transition-state theory on optB88-vdW//r2SCAN+rVV10 (no better than guessing on published processes) gives the initial uptake of ZrCl4 with no inhibitor on bare TiN(100) against amorphous HfO2 terminated by 6.7 OH per nm² (at 10 Pa precursor) (remark: r2SCAN+rVV10 missed its lab check on sticking probabilities; first steps on ideal surfaces, not a film's selectivity; one patch of a glass that a learned potential made; this approach missed its lab check on selectivity; uptake on HfO2 may be too high; uptake on TiN(100) may be too high) a lg of the uptake rate on TiN(100) relative to that on HfO2, at 150 °C of 0.0, a lg of the uptake rate on TiN(100) relative to that on HfO2, at 250 °C of 0.0 and a lg of the uptake rate on TiN(100) relative to that on HfO2, at 350 °C of 0.0.